r2SCAN + T-matrix run on 4H-SiC, substitutional rhodium impurity at the carbon site, 4H polytype, quasi-cubic (k) C site, charge -1, Rh relaxed off the site (remark: not checked against measurements; the defect's scattering is probably a little low; a charged defect's resonance can depend on the cell's size) finished: lowest resonant phonon-scattering frequency, sharp or broad, from the scattering phase shifts = 4.5 THz